Computed values

Crystal	Space group	Method	B0 [GPa]
tetragonal Mg2CdZnS4	#121	DFT (PBEsol)	63
rhombohedral Pb3SnO6	#148	MACE-MPA-0 (machine-learned potential)	93
orthorhombic Al4GaN4As	#44	DFT (PBEsol)	156
trigonal NbWSe2Te2	#156	rVV10	44
trigonal Ca3S2Te	#164	DFT (PBEsol)	53
cubic Ni2AuAg	#225	GAM	107
trigonal TiSn3SSe7	#156	PET-OMat-S+D3(BJ) (machine-learned potential)	34
Ti3Mo2Zr3C8	P3m1	DFT (PBEsol)	173
rhombohedral ZnIn4As4Se	#160	DFT (PBEsol)	56
monoclinic VW2CN2	#5	PET-OMAD-S (machine-learned potential)	357
monoclinic Ge3TiO8	#10	DFT (r2SCAN)	247
orthorhombic ordered W0.5Mo0.5Pt	#25	PET-OMAD-S (machine-learned potential)	298
trigonal Cd6S2SeTe3	#156	PET-OMat-S (machine-learned potential)	40
tetragonal TiMo2Ru3	#123	PET-OMAD-S (machine-learned potential)	262
cubic Hf2Rh6C	#225	MACE-MPA-0 (machine-learned potential)	237
tetragonal TiNbGa2As2	#99	SevenNet-0 (machine-learned potential)	133
tetragonal Co2Pt2CuAl	#99	MACE-MPA-0 (machine-learned potential)	193
orthorhombic La2ScSi2	#71	DFT (PBEsol)	69
orthorhombic Li2MgCl2Br2	#65	hybrid DFT (HSE06)	24
tetragonal YPt3P	#99	PET-MAD-S 1.6 (machine-learned potential)	157
rhombohedral ordered GaTe0.5Se0.5	#160	MACE-MPA-0+D3(BJ) (machine-learned potential)	32
orthorhombic SrCa2O3	#71	rigid-ion Morse (force field)	77
cubic MgGdCu2	#225	DFT (r2SCAN)	72
ScPdSn	F-43m	PET-OMAD-S (machine-learned potential)	99
monoclinic CaZrP2O8	#12	DFT (PBEsol)	67
Ta4MoW5	P4/mmm	DFT (PBEsol)	272
NbVMo2	Fm-3m	DFT (r2SCAN)	229
triclinic SrAu2SiS3Se	#1	hybrid DFT (HSE06)	21
YZrBi	P4/nmm	hybrid DFT (HSE06)	81
tetragonal Cr2Tl	#139	hybrid DFT (HSE06)	171
orthorhombic LiGaSeS	#24	SevenNet-0 (machine-learned potential)	35
tetragonal YIrPO	#129	DFT (PBEsol)	133